Compound  Space group  System  Method  Remark  Result
orthorhombic In4BSb5  No. 44  +1% biaxial strain in the (001) plane  r2SCAN meta-GGA  -  mean atomic volume 31.6 A^3/atom
orthorhombic MgZnTe2  No. 26  +2.4% biaxial strain in the (100) plane, other dimensions held  r2SCAN meta-GGA  -  εs 9.3
NiAs-type SnCu  P63/mmc  +2% biaxial strain in the (0001) plane, other dimensions held  DFT (PBEsol)  -  D(E) averaged from about 0.2 eV below to about 0.2 eV above EF 0.336 states/eV per atom; average Fermi velocity 11.60 10⁵ m/s; E_strained − E_unstrained 9.562 meV atom⁻¹; mean in-plane stress (negative in compression) 3.887 GPa
trigonal InGaBP3  No. 156  -  PET-OMat-S+D3(BJ) (machine-learned potential)  -  VRH shear modulus G 28.98 GPa; isotropic Young's modulus in the Voigt–Reuss–Hill (VRH) scheme 78.38 GPa; elastic constant C11 133.6 GPa; elastic constant C12 54.36 GPa; elastic constant C13 56.22 GPa; elastic constant C33 211.7 GPa
monoclinic Pt2P3N  No. 4  -1.5% uniaxial strain along [010]  PBE0  -  calculated Eg 1.43 eV
monoclinic WF5  No. 15  -  r2SCAN+rVV10  -  D(E) averaged from about 0.4 eV below to about 0.4 eV above EF 0.547 states/eV per atom
monoclinic SrAg2SiSTe3  No. 8  -  r2SCAN meta-GGA  -  formation energy -0.67 eV atom⁻¹
LiZrPdGa  F-43m  -  DFT-LDA  without LO-TO splitting  top zone-centre optical mode 402 1/cm
orthorhombic Ag2CdPbS2Se2  No. 42  -  r2SCAN meta-GGA  -  lattice constant a 8.318 Å; b-axis length 8.535 Å; cell length c 12.17 Å; ρ_calc 5.822 g/cm3; average nearest-neighbour interatomic distance 2.564 Å; shortest Pb nearest-neighbour distance 2.572 Å
monoclinic CdSnO3  No. 11  -1.5% uniaxial strain along [010]  DFT (PBEsol)  without LO-TO splitting  top zone-centre optical mode 655 1/cm
cubic NiRh3Si8  No. 221  -  DFT (PBEsol)  -  mean atomic volume 14.4 A^3/atom
tetragonal CdSnAs2  No. 115  -  r2SCAN meta-GGA  -  mean atomic volume 28.4 A^3/atom
2H-YCuO2  No. 194  at 2.5 GPa  AM05  -  mean atomic volume 14.9 A^3/atom
orthorhombic AgHg2GaSe2S2  No. 42  -  HSE06 hybrid DFT  -  mean atomic volume 25.5 A^3/atom
TiS3  Cmcm  -  r2SCAN+D3(BJ)  -  formation energy -1.24 eV atom⁻¹
trigonal Al2TaC3  No. 164  +2% biaxial strain in the (10-10) plane  DFT (PBEsol)  -  mean atomic volume 10.4 A^3/atom